hybrid DFT (HSE06) gives orthorhombic In₂Ga₂NP₂As in Pmm2, orthorhombic a formation energy from the elements of -0.20 eV per atom. DFT (PBEsol) predicts that AgPbTeF in P4/nmm (at 3 GPa) has an average volume per atom of 20.8 Å³ per atom. WC predicts that rhombohedral Ag₂BaGeCl₆ in R3, rhombohedral has a mh* (harmonic average over directions) of 1.353 m₀. r2SCAN-L predicts that tetragonal ScIrRhSi₂ in I4̄m2, tetragonal has a formation energy from the elements of -0.95 eV per atom. DFT (r2SCAN) gives BaNiIn in P-6m2 a N(E) within ~0.2 eV of EF of 0.885 states/eV per atom, an average band velocity magnitude at EF of 3.878 10⁵ m/s, a directionally averaged bare plasma frequency of 4.047 eV, an ωp (basal plane) of 4.439 eV, an unscreened plasma frequency along c of 3.119 eV and an orientation-averaged ρλ product of 16.24 10⁻¹⁶ Ω m². r2SCAN+SOC gives YPd2Al3 in P6/mmm (-1.5% biaxial strain in the (10-10) plane) an average volume per atom of 17.1 Å³ per atom. hybrid DFT (HSE06) predicts that rhombohedral In₃Al₄P₄As₃ in R3m, rhombohedral (P = 2 GPa) has a volumetric change of -2.516 %. DFT (LDA) gives trigonal Zr₄Sn₂CN in P3̄m1, trigonal a N(E) within ~0.2 eV of EF of 0.366 states/eV per atom. hybrid DFT (HSE06) predicts that tetragonal Hf₃Pd in P4/mmm, tetragonal (remark: without LO-TO splitting) has an ω_max(Γ) of 149 cm-1. PET-OMAD-S (machine-learned potential) predicts that tetragonal PbSe₂ in I4/mcm, tetragonal (under uniaxial strain of +1.5% in the [100] direction, other dimensions fixed) (remark: without LO-TO splitting) has an ω_max(Γ) of 248 cm-1. PET-OMAD-S (machine-learned potential) predicts that Cu3BiS4 in P-43m has a modulus of rigidity (Hill average) of 12.00 GPa, an E_VRH of 34.19 GPa, a c11 of 88.46 GPa, a c12 of 68.77 GPa, a c44 of 13.70 GPa and an isotropic Poisson ratio (VRH) of 0.424. DFT (LDA) predicts that ScBr2I in C2/m (remark: doubtful: it includes the strain energy of another functional's geometry) has a formation energy from the elements of -1.91 eV per atom.